DFT results

| Compound | System | Theory | Remark | Result |
|---|---|---|---|---|
| Mo(110) whose terrace holds 0.9 F atoms per nm² | etch step *MoF4 + *F → MoF5(g) (the Mo is an adatom, and takes F from the terrace), 1.12 nm² cell | rev-vdW-DF2//r2SCAN+rVV10 | not checked against measurements; the open-shell product is less sure | effective barrier including desorption, defined as the largest rise from any state to a later state 4.65 eV |
| gaseous tetrachlorooxomolybdenum (MoOCl4) | Mo atom (bonded to O and 4 Cl), isolated molecule | r2SCAN on r2SCAN+rVV10 geometries | - | ground-state Bader charge of Mo 2.35 e; Mo Bader charge (core-hole state, incl. hole charge) 1.98 e |
| aminated monoclinic HfO2(001), with 3.8 bridging NH2 and 3.8 bridging OH per nm² | band of the antisymmetric N-H stretch of NH2 bonded to two Hf (4 modes per cell), 1.1 nm² cell | DFT (PBEsol) | not checked against measurements; rough, from few k-points | in-plane infrared intensity Ix + Iy per cell 16 km/mol |
| methylated amorphous SiO₂ with 2.8 Si-CH₃/nm² and 1.4 OH/nm² (model of SiOCH) | reaction RuCpEt(CO)2 → Ru(C5H5)Et(CO)* + CO (RuCpEt(CO)2 = dicarbonyl(cyclopentadienyl)(ethyl)ruthenium) at a full inhibitor layer of acetic acid (bound by AcOH + OH* → C2H3O2* + H2O; 0.7 per nm²), 1.45 nm² cell | ωB97M-V//r2SCAN+rVV10 | not checked against measurements; from a constrained structure, not a true saddle; one patch of a glass that a learned potential made; the slab may have a lower form | transition-state energy referenced to the reactants at infinite separation 1.37 eV; activation energy from the adsorbed state 2.01 eV; ΔETS, inhibited minus uninhibited surface, each at its best site -0.01 eV |